crystal	symmetry	functional	atomic volume [Å³ per atom]
RbMnBr4	C2/c	r²SCAN+U+rVV10	30